Crystal & Symmetry & System & Method & Net moment [μB/atom] \\
\hline
CoPt$_2$Cu intermetallic & P4/mmm & (110) slab, 5.7 Å thick & DFT-LDA & 0.67 \\